| compound | system | theory | remark | infrared intensity (per cell, field normal to the surface) [km/mol] |
|---|---|---|---|---|
| (101)-oriented alpha-cristobalite SiO2 with 4.9 Q3 Si-OH surface sites per nm² | band of the rock of CH3 bonded to C (mixed with the C-C stretch of CH3 bonded to C; 2 modes per cell) at the reacting site after the step O-H* + Ru(EtCp)(dmpd) → O-Ru(EtCp)* + Hdmpd (dmpd = 2,4-dimethylpentadienyl), 1.6 nm² per periodic cell | DFT (PBEsol) | not checked against measurements; the product may have lower forms | 4.5 |
| bare Pt(111) | band of the symmetric Pt-O stretch of O bonded to three Pt (one mode per cell) at the reacting site after the step MoO2Cl2 → MoOCl2* + O*, 1.1 nm² cell | DFT (PBEsol) | not checked against measurements; the product may have lower forms | 1.2 |
| bare Au(111) | band of the symmetric Si-C stretch of CH3 bonded to Si (one mode per cell) at the reacting site after the step SiMe3(NMe2) → SiMe3* + NMe2*, 1.2 nm² cell | r²SCAN+rVV10 | not checked against measurements; the real surface's full reconstruction is left out; the product may have lower forms | 13 |
| otherwise H-saturated Si(110) surface | band of the bend of SiH bonded to three Si (6 modes per cell) beside the reacting site before the step SiHCl3(g) → SiHCl2* + Cl* (at two bonded surface atoms (bare Si and bare Si)), 1.3 nm² per periodic cell | rev-vdW-DF2 | not checked against measurements | 3.6 |
| bare Ru(0001) | band of the skeletal bend at N bonded to two C, Ru and Ta (mixed with the Ta-N stretch of N bonded to two C, Ru and Ta; rock of CH3 bonded to N; the higher in wavenumber of 2 such; 2 modes per cell) at the reacting site after the step Ta(NMe2)5 → Ta(NMe2)4* + NMe2*, 1.0 nm² cell | rev-vdW-DF2 | not checked against measurements; the product may have lower forms | 0.3 |
| Ir(111) + 1/4 ML O (fcc hollows, 2×2) | band of the bend of CH bonded to two C and Pt (mixed with the rock of CH3 bonded to Pt; the 6th highest in wavenumber of 6 such; 3 modes per cell) at the reacting site after the step Pt(MeCp)Me3 → C9H15Pt* + H* (Pt(MeCp)Me3 dissociates at a C-H bond of the ring's methyl), 1.0 nm² per periodic cell | DFT (PBEsol) | not checked against measurements; the product may have lower forms | 7.4 |
| Mo(110) (clean) | band of the antisymmetric Mo-N stretch of N bonded to two C and two Mo (mixed with the skeletal bend at N bonded to two C and two Mo; one mode per cell) at the reacting site before the step NMe2* + H* → HNMe2 (earlier: HNMe2 dissociates at a bond to H), 1.1 nm² per periodic cell | r²SCAN+rVV10 | not checked against measurements | 0.0 |
| β-phase Si3N4 (0001) surface with areal densities of 6.0 NH2/nm² and 6.0 NH/nm² | band of the rock of NH2 bonded to Si (the higher in wavenumber of 2 such; 4 modes per cell) at the reacting site after the step N-MoF5* + N2H4 → N-MoF4(NHNH2)* + HF (earlier: MoF6 binds at N-H and loses F as HF; one surface proton had also moved), 1.5 nm² per periodic cell | rev-vdW-DF2 | not checked against measurements; the product may have lower forms | 29 |
| amorphous InGaZnO4 surface carrying 6.9 × 10¹⁴ OH/cm² | band of the bend of OH bonded to Ga and In (mixed with the Al-O stretch of O bonded to Al and two Zn; the 3rd highest in wavenumber of 3 such; one mode per cell) at the reacting site after the step O-H* + O-AlCl2* → (O)2AlCl* + HCl (earlier: AlCl3 monomer binds at O-H and loses Cl as HCl), 1.2 nm² per periodic cell | DFT (PBEsol) | not checked against measurements; one small patch, and a learned potential made the glass; other bonds also changed, which the equation doesn't show; the product may have lower forms | 0.7 |
| amorphous HfO2 surface carrying 6.7 × 10¹⁴ OH/cm² | band of the O-H stretch of hydrogen-bonded OH bonded to two Hf (the lower in wavenumber of 2 such; one mode per cell) at the reacting site after the step O-H* + O-HfCl3* → (O)2HfCl2* + HCl (earlier: HfCl4 binds at O-H and loses Cl as HCl), 1.2 nm² per periodic cell | r²SCAN+rVV10 | not checked against measurements; one small patch, and a learned potential made the glass; the product may have lower forms | 33 |
| hydroxylated (0001) surface of α-Al2O3 at a bridging OH coverage of 15.3 nm⁻² | band of the O-H stretch of hydrogen-bonded OH bonded to two Al (the higher in wavenumber of 2 such; one mode per cell) at the reacting site after the step O-SiMe3* + AlMe3 → O-AlMe2* + SiMe4 (earlier: SiMe3(NMe2) binds at O-H and loses NMe2 as HNMe2), 1.4 nm² per periodic cell | rev-vdW-DF2 | not checked against measurements; the product may have lower forms | 68 |
| hydroxyl-covered monoclinic ZrO2(-111) with 4.5 bridged OH groups per nm² | band of the Hf-O stretch of O bonded to Hf and Zr (one mode per cell) at the reacting site before the step O-H* + O-HfCl3* → (O)2HfCl2* + HCl (earlier: HfCl4 binds at O-H and loses Cl as HCl), 1.3 nm² per periodic cell | DFT (PBEsol) | not checked against measurements | 58 |
| Ge(100)-(2×1), with one SH and one H on each dimer, and every SH on the same side of the row | band of the Ge-S stretch of SH bonded to Ge (2 modes per cell) at the reacting site after the step S-H* + Hf(NMe2)4 → S-Hf(NMe2)3* + HNMe2, 1.3 nm² cell | DFT (PBEsol) | not checked against measurements; the product may have lower forms | 2.3 |
| bare (10-10) facet of AlN | band of the C-H stretch of CH3 bonded to N (the 6th highest in wavenumber of 6 such; one mode per cell) at the reacting site after the step Hf(NMe2)4 → Hf(NMe2)3* + NMe2*, 0.9 nm² per periodic cell | DFT (PBEsol) | not checked against measurements; the product may have lower forms | 34 |